DFT results

HfSiO4 [I41/amd], F on O's site next to Si on Hf's site, charge +2, spin 1/2, about C1 symmetry, nucleus: O with 1 Si at 1.64 Å and 2 Hf at 2.15 to 2.23 Å, 2.55 Å from the atom with the most spin; r²SCAN on HSE06 geometries (remark: in a test radical the isotropic part was over 25% off the all-electron value); isotropic ¹⁷O hyperfine constant A_iso -19.6 MHz; electron–nuclear dipolar coupling constant T for ¹⁷O (A∥ = A_iso + 2T) -18.6 MHz
hexagonal lanthanum oxide, lanthanum-site tin, charge -2, spin 1/2, about C1 symmetry, nucleus: O with 1 Sn at 2.31 Å and 3 La at 2.31 to 2.45 Å, 2.31 Å from the atom with the most spin, mean of 2 alike; HSE06 (remark: this charge is never the stable one); isotropic ¹⁷O hyperfine constant A_iso -20.8 MHz; electron–nuclear dipolar coupling constant T for ¹⁷O (A∥ = A_iso + 2T) -9.68 MHz; ¹⁷O quadrupolar coupling constant C_Q -1.75 MHz; EFG asymmetry parameter η 0.70; spin-up minus spin-down electron count in the atom's Voronoi cell 0.081 electrons; local s-channel spin population (PAW-sphere projection) 0.003 electrons
alpha-quartz SiO2 [P3221], Hf on Si's site next to Zr on Si's site, charge -1, spin 1/2, about C1 symmetry, nucleus: O with 1 Si at 1.59 Å and 1 Hf at 1.95 Å, 4.65 Å from the atom with the most spin; PBEsol on HSE06 geometries (remark: a lower, rearranged state exists); isotropic ¹⁷O hyperfine constant A_iso -24.0 MHz; electron–nuclear dipolar coupling constant T for ¹⁷O (A∥ = A_iso + 2T) -2.99 MHz; ¹⁷O quadrupolar coupling constant C_Q -2.62 MHz; spin-up minus spin-down electron count in the atom's Voronoi cell 0.021 electrons
monoclinic zirconia, defect pair of zirconium-site niobium and fluorine in an interstitial position, charge -1, spin 1/2, about C1 symmetry, nucleus: O with 1 Nb at 1.99 Å and 2 Zr at 2.07 to 2.08 Å, 1.99 Å from the atom with the most spin; HSE06; isotropic ¹⁷O hyperfine constant A_iso 3.94 MHz; electron–nuclear dipolar coupling constant T for ¹⁷O (A∥ = A_iso + 2T) -3.89 MHz; ¹⁷O quadrupolar coupling constant C_Q 2.16 MHz; EFG asymmetry parameter η 0.78; spin-up minus spin-down electron count in the atom's Voronoi cell 0.033 electrons; p-projected spin magnetization within the atom's PAW sphere 0.004 electrons
HZO [Pc, monoclinic], defect pair of zirconium-site yttrium and the oxygen vacancy, polar orthorhombic phase, Hf and Zr in alternate (001) planes, charge +2, spin 1/2, on the O site with 1 Hf and 2 Zr at a mean 2.11 Å, about C1 symmetry, nucleus: O with 2 Hf at 2.11 to 2.14 Å, 1 O at 2.30 Å and 1 Y at 2.35 Å, with the most spin; r²SCAN on HSE06 geometries (remark: in a test radical the isotropic part was over 25% off the all-electron value); isotropic ¹⁷O hyperfine constant A_iso -80.4 MHz; electron–nuclear dipolar coupling constant T for ¹⁷O (A∥ = A_iso + 2T) -81.3 MHz
rutile TiO2 [P42/mnm], Tc on Ti's site, charge +1, spin 1, about C2 symmetry, nucleus: O with 1 Tc at 1.90 Å and 2 Ti at 2.03 to 2.07 Å, 1.9 Å from the atom with the most spin, mean of 2 alike; DD-PBE0 on HSE06 geometries; isotropic ¹⁷O hyperfine constant A_iso 0.90 MHz; electron–nuclear dipolar coupling constant T for ¹⁷O (A∥ = A_iso + 2T) -6.10 MHz; ¹⁷O quadrupolar coupling constant C_Q -1.64 MHz; spin-up minus spin-down electron count in the atom's Voronoi cell 0.042 electrons
zircon-type ZrSiO₄, defect pair of oxygen-site fluorine and the oxygen vacancy, charge 0, spin 1/2, about Cs symmetry, nucleus: O with 1 Si at 1.68 Å and 2 Zr at 2.13 to 2.27 Å, 1.68 Å from the atom with the most spin, mean of 2 alike; r²SCAN on HSE06 geometries (remark: this charge is never the stable one; in a test radical the isotropic part was over 25% off the all-electron value); isotropic ¹⁷O hyperfine constant A_iso -4.92 MHz; electron–nuclear dipolar coupling constant T for ¹⁷O (A∥ = A_iso + 2T) -2.46 MHz
C-type yttrium oxide, defect pair of yttrium-site aluminum and the oxygen self-interstitial, charge +1, spin 1/2, on the Y site with 6 O at a mean 2.28 Å, about C1 symmetry, nucleus: O with 4 Y at 2.23 to 2.33 Å, 2.78 Å from the atom with the most spin; DD-PBE0 on HSE06 geometries (remark: this charge is never the stable one); isotropic ¹⁷O hyperfine constant A_iso -6.62 MHz; electron–nuclear dipolar coupling constant T for ¹⁷O (A∥ = A_iso + 2T) -6.54 MHz; ¹⁷O quadrupolar coupling constant C_Q 0.62 MHz; spin-up minus spin-down electron count in the atom's Voronoi cell 0.035 electrons
alpha-Al2O3 [R-3c], C on Al's site next to Ga on Al's site, charge +3, spin 1, about C1 symmetry, nucleus: O with 4 Al at 1.87 to 2.07 Å, 2.44 Å from the atom with the most spin; DD-PBE0 on HSE06 geometries; isotropic ¹⁷O hyperfine constant A_iso -12.1 MHz; electron–nuclear dipolar coupling constant T for ¹⁷O (A∥ = A_iso + 2T) -12.2 MHz; spin-up minus spin-down electron count in the atom's Voronoi cell 0.137 electrons
ferroelectric orthorhombic hafnium oxide, hafnium-site titanium, charge +2, spin 1, about C1 symmetry, nucleus: O with 1 Ti at 1.91 Å and 2 Hf at 2.23 to 2.54 Å, 2.78 Å from the atom with the most spin; HSE06 (remark: a lower, rearranged state exists; the electron may be partly the host's own); isotropic ¹⁷O hyperfine constant A_iso -25.7 MHz; electron–nuclear dipolar coupling constant T for ¹⁷O (A∥ = A_iso + 2T) -38.0 MHz; ¹⁷O quadrupolar coupling constant C_Q -7.17 MHz; EFG asymmetry parameter η 0.47; spin-up minus spin-down electron count in the atom's Voronoi cell 0.481 electrons; local s-channel spin population (PAW-sphere projection) 0.010 electrons
α-quartz germanium dioxide [P3₁21, trigonal], defect pair of germanium-site aluminum and germanium-site phosphorus, charge +1, spin 1/2, about C1 symmetry, nucleus: O with 1 Al at 1.69 Å and 1 Ge at 1.72 Å, 2.73 Å from the atom with the most spin; r²SCAN on HSE06 geometries (remark: HSE06, which gave the structure, may spread the hole too far; in a test radical the isotropic part was over 25% off the all-electron value); isotropic ¹⁷O hyperfine constant A_iso -9.18 MHz; electron–nuclear dipolar coupling constant T for ¹⁷O (A∥ = A_iso + 2T) -15.9 MHz
rutile SnO2 [P42/mnm], Mo on Sn's site, charge +1, spin 1/2, about D2h symmetry, nucleus: O with 3 Sn at 2.05 to 2.08 Å, 3.8 Å from the atom with the most spin, mean of 4 alike; r²SCAN on HSE06 geometries (remark: in a test radical the isotropic part was over 25% off the all-electron value); isotropic ¹⁷O hyperfine constant A_iso -8.54 MHz; electron–nuclear dipolar coupling constant T for ¹⁷O (A∥ = A_iso + 2T) -1.22 MHz
wurtzite zinc oxide [P6₃mc, hexagonal], defect pair of zinc-site silver and zinc-site lithium, charge -1, spin 1/2, about Cs symmetry, nucleus: O with 3 Zn at 1.93 to 1.97 Å and 1 Ag at 2.09 Å, 2.09 Å from the atom with the most spin; HSE06; isotropic ¹⁷O hyperfine constant A_iso -14.8 MHz; electron–nuclear dipolar coupling constant T for ¹⁷O (A∥ = A_iso + 2T) -16.9 MHz; ¹⁷O quadrupolar coupling constant C_Q -0.88 MHz; EFG asymmetry parameter η 0.89; spin-up minus spin-down electron count in the atom's Voronoi cell 0.096 electrons; local s-channel spin population (PAW-sphere projection) 0.002 electrons
bixbyite indium oxide, defect pair of indium-site molybdenum and the indium vacancy, charge +1, spin 1/2, on the In site with 6 O at a mean 2.18 Å and the In site with 6 O at a mean 2.19 Å, about C1 symmetry, nucleus: O with 4 In at 2.16 to 2.22 Å, 2.66 Å from the atom with the most spin; DD-PBE0 on HSE06 geometries (remark: this charge is never the stable one); isotropic ¹⁷O hyperfine constant A_iso -6.49 MHz; electron–nuclear dipolar coupling constant T for ¹⁷O (A∥ = A_iso + 2T) -10.6 MHz; spin-up minus spin-down electron count in the atom's Voronoi cell 0.058 electrons
B1 magnesium oxide, defect pair of oxygen-site nitrogen and magnesium-site sodium, charge -1, spin 1/2, about C4v symmetry, nucleus: O with 6 Mg at 2.08 to 2.13 Å, 3.01 Å from the atom with the most spin, mean of 4 alike; PBEsol on HSE06 geometries; isotropic ¹⁷O hyperfine constant A_iso 1.85 MHz; electron–nuclear dipolar coupling constant T for ¹⁷O (A∥ = A_iso + 2T) -0.17 MHz; ¹⁷O quadrupolar coupling constant C_Q 0.37 MHz; spin-up minus spin-down electron count in the atom's Voronoi cell -0.002 electrons
monoclinic gallium oxide, defect pair of gallium-site hafnium and gallium-site magnesium, charge +1, spin 1/2, on the Ga site with 6 O at a mean 2.00 Å and the Ga site with 6 O at a mean 2.00 Å, about C1 symmetry, nucleus: O with 2 Ga at 1.92 to 2.09 Å and 1 Mg at 2.12 Å, with the most spin; PBEsol on HSE06 geometries; isotropic ¹⁷O hyperfine constant A_iso -21.8 MHz; electron–nuclear dipolar coupling constant T for ¹⁷O (A∥ = A_iso + 2T) -76.8 MHz; ¹⁷O quadrupolar coupling constant C_Q -6.35 MHz; spin-up minus spin-down electron count in the atom's Voronoi cell 0.527 electrons